DFT results

PBEsol predicts that In2BiSe4 [Imma, #74] has a mean atomic volume of 29.1 Å^3/atom.